Calculated properties

At the HSE06 on r²SCAN geometries level, an In atom (neighbours O at 2.11, 2.12, 2.15, 2.16, 2.21 and 2.43 Å; nearest metal Ga at 2.94 Å; 4.99 Å from the defect) at an O vacancy (charge +1; the missing O was bonded to 1 In and 2 Ga; nearest metals Ga at 1.7 Å, In at 1.9 Å, Ga at 2.6 Å, Ga at 3.3 Å and In at 3.4 Å) in amorphous In-Ga-O with In:Ga = 1:1 (remark: a learned potential made the glass; this form is never the stable one in HSE06) shows a s-orbital spin population in the atom's PAW sphere of 0.002 electrons, an on-site p spin magnetisation within the PAW radius of 0.001 electrons and a d contribution to the atomic spin moment inside the PAW sphere of 0.001 electrons.
According to LAK on r²SCAN geometries, a Zn atom (neighbours O at 1.92, 1.94 and 1.95 Å; nearest metal Ga at 2.89 Å; 1.7 Å from the defect) at an O vacancy (charge +1; the missing O was bonded to 2 Ga and 1 Zn; nearest metals Ga at 1.6 Å, Zn at 1.7 Å, Ga at 2.1 Å, Zn at 3.6 Å and Zn at 3.6 Å) in amorphous InGaZnO4 (cooled at 3 K/ps) (remark: a learned potential made the glass; this form is never the stable one in HSE06) has a s-orbital spin population in the atom's PAW sphere of 0.028 electrons, an on-site p spin magnetisation within the PAW radius of 0.040 electrons and a d contribution to the atomic spin moment inside the PAW sphere of 0.013 electrons.
According to HSE06, a-In-Ga-Zn-O (In:Ga:Zn = 1:4:1) containing an H_i defect (mean over 4 sites with 1 In + 1 Ga + 1 Zn around the hydroxyl's O) (remark: a learned potential made the glass; not checked against measurements) has a minimum activation energy for a single proton jump to another O, charge state +1 of 0.59 eV.
According to DLPNO-CCSD(T)/CBS//B3LYP-D4 plus ωB97M-V/SMD solvation with no outer waters, the aqueous equilibrium [SbF3(OH)]⁻ + HF ⇌ [SbF4(H2O)]⁻ (remark: not checked against measurements, and ωB97M-V/SMD's mean absolute error on binding constants is 8.1 log units) has a logarithm of the equilibrium constant (log_10 K) at 25 °C of 2.1.
According to rev-vdW-DF2//r²SCAN+rVV10, the reaction [C4H7O2]* + HfCp(NMe2)3 → NMe2* + [C4H7O2]Hf(C5H5)(NMe2)2* (HfCp(NMe2)3 = (cyclopentadienyl)tris(dimethylamido)hafnium) at a full inhibitor layer of butanoic acid (bound by nPrCOOH + OH* → C4H7O2* + H2O; 5.0 per nm²) on a-HfO$_{2}$ with a surface OH coverage of 6.7 per nm² (supercell area of 1.19 nm²) (remark: not checked against measurements; from a constrained structure, not a true saddle; one patch of a glass that a learned potential made) has an apparent activation energy relative to the separated reactants of 3.64 eV and a transition-state energy relative to the adsorbed state of 4.29 eV.
According to r²SCAN + Landauer transport, Al at the Σ9 (221)[1-10] symmetric tilt grain boundary in fcc Ir (solute in place of Ir, solute density per area 2.25 nm⁻²) (remark: this method missed its lab check on pure metals' clean boundaries; may not be converged) has an increase in resistance-area product over the clean boundary of 0.183 fΩ m², a specific resistance of 0.818 fΩ m², a mean electron reflectance of 61.6 % and a ballistic Landauer conductance per unit area of 0.7528 ×10¹⁵ S/m².
At the PBEsol level, polar orthorhombic (Pca21) HfO2 with N on 3.12% of the anion sites and F on 3.12% of the anion sites (σ = 0, Hf$_{32}$O$_{60}$N$_{2}$F$_{2}$ supercell) (remark: not checked against measurements) shows an average high-frequency dielectric constant ε$_{∞}$ of 5.16.
According to r²SCAN+rVV10, rs-MgO ((111) film, -1% epitaxial strain, R-3m structure) (remark: not checked against measurements) has an energy of the strained cell relative to the stress-free cell of 5.1 meV per formula unit and a ⟨σ$_{∥}$⟩ (tension positive) of -4.5 GPa.
According to transition-state theory on optB88-vdW//r²SCAN+rVV10, bis(ethylbenzene)molybdenum adsorbed on a full inhibitor layer of 3-hexyne (bound by hexyne → C6H9* + ½ H2; 2.8 per nm²) on bare TiN(100) (1.78 nm² cell) (remark: not checked against measurements; a structure isn't fully relaxed; its electronic state is in doubt; with estimated vibrations) has a k$_{B}$ T² d ln k$_{des}$/dT for molecular desorption at 250 °C of 0.92 eV, a log10 of the rate coefficient for molecular desorption in s⁻¹ at 150 °C of 7.5, a log10 of the rate coefficient for molecular desorption in s⁻¹ at 250 °C of 9.6 and a log10 of the rate coefficient for molecular desorption in s⁻¹ at 350 °C of 11.0.
According to ωB97M-V//ωB97X-D3(BJ), the Cl⁻ + SiH$_{2}$I dissociation channel of isolated SiH$_{2}$ClI⁻ (remark: not checked against measurements) has an E$_{diss}$ at 0 K of 1.81 eV.
According to PBE0-D3(BJ)//ωB97X-D3(BJ), gaseous CuCp(CNMe) (name: (cyclopentadienyl)(methyl isocyanide)copper) (remark: not checked against measurements) has a vertical IE of 7.05 eV and an adiabatic ionization energy (AIE) of 6.93 eV.
At the r²SCAN on PBEsol geometries level, Y_Mo at the 1/2⟨111⟩ edge dislocation in Mo (molybdenum) (Im-3m) (1/2⟨111⟩(110) slip system, dislocation line along ⟨112⟩, one defect every 7.7 Å along the dislocation) (remark: this method missed its lab check in other metals) shows a defect–dislocation binding energy, positive for attraction of 1.91 eV.
According to HISS, a vacant oxygen site in alpha-quartz silica (overall spin moment 0 μB when the defect charge is +2, 1 μB when it is +1) (remark: one charge is never the lowest (negative U); the carrier changes its orbital on the way; one vibration describes it poorly; such barriers missed their lab check, and real ones can be far lower) has a nonradiative electron capture barrier in the Marcus approximation, charge state +2 before capture of 0.45 eV, a classical thermal barrier for hole capture from the 1D configuration-coordinate model, starting charge state +1 of 0.44 eV and an E$_{b}$ (Marcus), hole capture, q = +1 of 0.15 eV.
At the RPBE//r²SCAN+rVV10 level, the etch step *Ga + *NH + HCl(g) + H2O(g) → *Ga-Cl + *NH-H + H2O(g) (HCl splitting its H-Cl bond over Ga and NH, with H2O as the proton's relay) on GaN(10-10) with each topmost Ga capped by one OH and each topmost N by one H (in-plane cell area of 0.99 nm²) (remark: not checked against measurements) shows a ΔE‡ relative to the adsorbed reactants of 2.09 eV, an E$_{TS}$ (relative to separated reactants) of 1.96 eV, a reverse barrier from the adsorbed products of 0.23 eV and an effective barrier (largest energy rise from an earlier to a later state along the pathway, including desorption) of 2.09 eV.
At the RPBE//r²SCAN+rVV10 level, the etch step (*Si)2(*SiCl)SiCl + CF2(g) → (*Si)(*SiCl)SiCl-CF2-*Si (CF2 inserting into the Si-Si back bond) on Si(100)-(2×1), with one Cl on each dimer atom (1.18 nm² cell) (remark: r2SCAN+rVV10 missed its lab check on barriers) shows a ΔE‡ relative to the adsorbed reactants of 1.12 eV, an E$_{TS}$ (relative to separated reactants) of 1.18 eV, a reverse barrier height of 1.51 eV and a ΔE‡_overall (maximum of E$_{j}$ − E$_{i}$ with state j after state i) of 1.18 eV.
According to LAK on r²SCAN geometries, a Ga atom (bonded to 4 O at 1.79 to 1.90 Å) in In-Ga-Zn oxide (amorphous, 1:2:1 metal atomic ratio) (melt-quench model no. 3, without defects) (remark: such values missed their lab check; a learned potential made the glass; the sign means little, as η is near 1) has a ⁷¹Ga C_Q of -29.9 MHz.
At the CCSD(T)//ωB97X-D3(BJ) level, the gas-phase dissociative electron attachment e⁻ + MeC≡CMe → CH3CCCH2 + H⁻ (parent molecule: 2-butyne) (remark: not checked against measurements) shows a thermochemical threshold E$_{th}$(0 K) of 3.14 eV.
At the r²SCAN+rVV10 level, an inhibitor layer of butylsilane (bound by SiH3(nBu) → SiC4H11* + ½ H2) on bare W(110) (1.48 nm² cell, 0.7 molecules per nm²) shows a work function φ of 4.36 eV.
At the ωB97M-V//r²SCAN+rVV10 level, atomic H adsorbed on bare bixbyite Y2O3(111) (coverage of 0.52 nm⁻²) (remark: not checked against measurements; the program warned about an electronic state) shows an E$_{ads}$ (negative for stable adsorption) of -1.82 eV and an energy of adsorption from half an isolated H$_{2}$ molecule of 0.54 eV.
According to PBEsol on rescaled r²SCAN geometries, Cu (copper) (Fm-3m) (remark: not checked against measurements) has a bulk Sharvin conductance per unit area in the [100] direction at 300 K of 1.12 ×10¹⁵ S/m².
At the ωB97M-V/SMD//B3LYP-D4 level, the first intermediate in the aqueous cleavage of the Si-Ge bond of Si(GeH3)(OH)2-GeH3 (a cluster model of SiGe) by water (helped by H3PO4) (3 further explicit waters, etchant at 1 mol/L, associative path; at this point: adduct) shows a Si-Ge Wiberg bond order (bond to the leaving group) of 0.81, an IAO-derived charge of the silicon center of 1.19 e and an IAO partial charge of the leaving germanium atom of 0.04 e.
According to r²SCAN+rVV10, adsorbed AlCl3 on a bare β-Si3N4 (0001) surface (coverage 0.67 per nm², reacted: split into Al (on N) and 3 × Cl (on Si), 3 Al-Cl bonds opened) (remark: not checked against measurements; counts from the monomer, though the vapour can be largely dimers; the surface is metastable, as it has a lower form; other products may be lower) has an energy of reactive adsorption from the gas phase, negative for exothermic adsorption of -5.77 eV.
According to rev-vdW-DF2, one Ga atom filling a single Sc vacancy 4.9 Å beneath the Al/Sc-terminated (111) facet of Al$_{3}$Sc (remark: this method missed its lab check on pure metals) has a substitution energy E$_{sub}$ with GaH$_{3}$ gas minus 3/2 H$_{2}$ as the Ga reservoir and solid Sc as the Sc reservoir of 1.27 eV.
According to RPBE, the Σ7 (321)[-111] symmetric tilt grain boundary in CsCl-type NiAl (remark: not checked against measurements) has a W$_{sep}$ (work of separation) of 2.44 J/m^2.
At the HSE06 ΔSCF on r²SCAN geometries level, an In atom (neighbours O at 2.08, 2.09, 2.10, 2.11 and 2.15 Å; nearest metal Ga at 2.95 Å) in In-Ga-Zn oxide (amorphous, 2:1:2 metal atomic ratio) (melt-quench model no. 1, without defects) (remark: not checked against measurements; a learned potential made the glass) shows an indium 3d core-level binding energy minus its mean value in the film without defects of -0.40 eV.
According to PBE0-D3(BJ)//ωB97X-D3(BJ), the gas-phase dissociative electron attachment e⁻ + NFCl → NF⁻ + Cl (remark: not checked against measurements) has a thermochemical threshold E$_{th}$(0 K) of 1.99 eV.
According to CCSD(T)//ωB97X-D3(BJ), SiOCl → SiCl + O (gas phase) (remark: not checked against measurements) has an energy required to break the bond at T = 0 K of 5.56 eV.
At the r²SCAN level, an extra Ag atom in amorphous Ta50Si20N30 (relaxed from the largest voids, mean over sites) (remark: this method missed its lab check; a learned potential made the glass; the glass settled further at some sites; single hops understate the barrier to diffusion) shows a single-hop diffusion barrier, easiest hop of 1.90 eV and a solution energy at the transition state of the lowest-barrier hop (bulk Ag reference) of 3.14 eV.
At the transition-state theory on HSE06-D3(BJ)//r²SCAN+rVV10 level, the reaction C2H5* → H* + C2H4(g) (β-hydride elimination; the group's β H atom goes to a surface Ga atom that is two bonds from its site) at two bonded surface atoms (Ga-C2H5 and bare As) on otherwise clean GaAs(111)A-2×2 (1.66 nm² cell) (remark: not checked against measurements) shows a log10 of the rate constant in s⁻¹ at 400 °C of -0.2, a log10 of the rate constant in s⁻¹ at 550 °C of 2.2 and a log10 of the rate constant in s⁻¹ at 700 °C of 3.9.
According to r²SCAN, polar orthorhombic (Pca21) ZrO$_{2}$ with Te on 12.5% of the cation sites (0 GPa, Zr$_{28}$Te$_{4}$O$_{64}$ quasirandom supercell, single configuration) (remark: not checked against measurements) has an average high-frequency dielectric constant ε$_{∞}$ of 5.27.
According to ωB97M-V//ωB97X-D3(BJ), the gas-phase dissociation NiCl2(NHMe2)⁺ (in loosely held pieces) → NiCl(NHMe2)⁺ + Cl (remark: not checked against measurements; a ground state's spin is unsure) has an E$_{diss}$ at 0 K of 1.62 eV.
At the r²SCAN-D4//ωB97X-D3(BJ) level, the gas-phase dissociative ionization e⁻ + Al(nPr)Cl → Al(nPr)⁺ + Cl + 2 e⁻ (remark: not checked against measurements) shows a thermochemical threshold E$_{th}$(0 K) of 11.13 eV.